We ran PET-OMAD-S+D3(BJ) (machine-learned potential) on Li8Ba2BiSb3 [Pm] and found that its polycrystalline shear wave velocity is 2.265 km/s and its Debye characteristic temperature from elastic data is 263.3 K.

When CaCoMnGe2 [I-4m2] is calculated with LDA, the N(E) within ~0.4 eV of E_F is 0.644 states/eV per atom, the spin polarization P close to the Fermi level is 1.27 % and the max. atomic spin moment m_s is 3.173 μ_B.

When the (1 0 0) surface plane of ordered GaAs0.4Sb0.6 [I-4m2] (6.3 Å film) is calculated with GAM, the EA is 4.4 eV.

We ran LDA on a manganese-on-titanium substitution (14-fold site) in Ti5Ni3 [P4/mmm] (1 in 20) and found that its N(E) within ~0.4 eV of E_F is 1.099 states/eV per atom.

We ran PBEsol+DMFT on the (1 1 0) surface plane of RhNi4 [I4/m] (7.9 Å film) and found that its largest screened d-shell local moment in the paramagnetic phase is 0.610 μ_B, its largest instantaneous d-shell moment m_inst is 1.222 μ_B and its quasiparticle mass enhancement is 2.201.

We ran WC on Cu5Ag4 [I4/mmm] and found that its calculated electronic band gap is 0.0 eV.

When NaCuAgPS4 [I-4] is calculated with PET-OMat-S (machine-learned potential), the B_0 is 49 GPa.

When ordered Hg0.75Zn0.25Se0.5Te0.5 [R3m] is calculated with Stillinger-Weber (force field), the B_0 is 49 GPa.

We ran HSE06 on Pb2HgSnTeSe3 [Pm] and found that its N(E) within ~0.4 eV of E_F is 0.071 states/eV per atom.

We ran BEEF-vdW on a two-dimensional crystal of As2O3 [C2] (2 layers) and found that its ionization potential is 6.2 eV.

We ran r2SCAN+D4 on the (11-20) surface plane of ordered Ga0.75Al0.25P0.75Sb0.25 [R3m] (4.0 Å film) and found that its ionization potential is 5.7 eV.

When a copper-on-zinc substitution in paraelectric α-K2ZnBr4 (25% Cu) is calculated with vdW-DF2, the total spin moment m_s of the cell is 1.002 μ_B and the max. atomic spin moment m_s is 0.418 μ_B.

We ran SOGGA on Ta2NbSiC4 [P3m1] and found that its N(E) within ~0.2 eV of E_F is 0.467 states/eV per atom.

When Y2Ni12P7 [P-6] is calculated with r²SCAN, the a-axis length is 8.977 Å and the length of lattice vector c is 3.671 Å.

When a silicon-on-germanium substitution in LaIr2Ge [I41/amd] (25% Si) is calculated with r²SCAN, the a-axis length is 4.177 Å, the length of lattice vector c is 35.92 Å, the mean dopant–neighbour distance over the 5 closest atoms is 2.411 Å and the ΔV_atom/V_atom is -1.095 %.

When CaNiCuSi2 [I-4m2] is calculated with vdW-DF3-opt1, the N(E) within ~0.4 eV of E_F is 0.479 states/eV per atom.

When a neutral copper monovacancy (site 2 of 3) in Ca2Cu4ZnGe3 [P-4m2] (30-atom cell) is calculated with PBEsol, the mean outward displacement of first-shell atoms from the defect site is -0.117 Å and the maximum change in position of a host atom is 0.152 Å.

We ran r²SCAN on a neutral iridium monovacancy in CaYIr2Ga [C2] (35-atom cell) and found that its N(E) within ~0.4 eV of E_F is 0.487 states/eV per atom.

We ran r²SCAN on hexagonal YSi2 and found that its N(E) within ~0.4 eV of E_F is 0.511 states/eV per atom.

When a chlorine-on-sulfur substitution (5-fold site) in Ba2SiO2S2 [P21/m] (1 in 8) is calculated with M05-2X, the calculated largest eigenvalue gap in the neighborhood of the Fermi level is 4.234 eV, the calculated E_LUMO − E_HOMO is 4.234 eV, the total spin moment m_s of the cell is 1 μ_B and the max. atomic spin moment m_s is 0.233 μ_B.

We ran MACE-MPA-0 (machine-learned potential) on ordered Bi3CuSi0.5Ge0.5Se7 [P3] and found that its G_VRH is 10.76 GPa, its Young's modulus (Voigt–Reuss–Hill average) is 27.67 GPa, its highest zone-center phonon frequency of the computed cell is 399.0 cm-1, its E_mix (ref. Bi3CuSiSe7 and Bi3CuGeSe7, both P63) is -0.088 meV/atom, its ν (Hill average) is 0.285 and its v_L (polycrystal) is 2.351 km/s.

When an aluminum-on-gallium substitution in Sc3Rh4Ga [R-3m] (1 in 4) is calculated with MACE-MPA-0 (machine-learned potential), the substitution energy E_sub is -0.4 eV.

We ran HSE06 on a neutral In-on-Al antisite (site 1 of 2) in In3Al2Sb5 [Cm] (30-atom cell, from the pure elements) (remark: doubtful: it includes the strain energy of another functional's geometry) and found that its ΔE_f is 0.0 eV.

We ran HSEsol+SOC on the (1 1 0) surface plane of SrLaAgIn [F-43m] (11.0 Å film) and found that its calculated electronic band gap is 0.0 eV.

When InGaWO6 [P-421m] is calculated with PBEsol (remark: without LO-TO splitting), the maximum zone-center phonon frequency (no LO-TO splitting) is 838 cm-1.

We ran PBEsol on Al5NP3As [Imm2] and found that its ΔH_f is -0.6 eV/atom.

When a two-dimensional crystal of ordered Hf0.75Ti0.25Te2 [R-3m] (3 layers) is calculated with r²SCAN (remark: doubtful), the N(E) within ~0.2 eV of E_F is 0.205 states/eV per atom.

We ran r²SCAN on CoNi2Cu5 [R3m] and found that its ΔH_f is 0.0 eV/atom.

We ran BEEF-vdW on a (110) film of TaPt5 (about 14 Å thick ({311} on the underlying cubic axes)) and found that its N(E) within ~0.2 eV of E_F is 0.639 states/eV per atom.

We ran HISS on the (1 0 0) surface plane of Sr5CaZn6 [Cmmm] (8.0 Å film) and found that its electron work function is 2.8 eV.

We ran LDA on Sb2SeTe2 [P-1] and found that its calculated E_LUMO − E_HOMO is 0.196 eV.

We ran r²SCAN on a magnesium-on-nickel substitution in Cu2NiAsS4 [I-42m] (1 in 4) and found that its N(E) within ~0.4 eV of E_F is 0.445 states/eV per atom.